With DFT-PBEsol, we obtain for SrCrO4 in Pnma, No. 62 (remark: doubtful) an average electron effective mass of 3.58 m_0.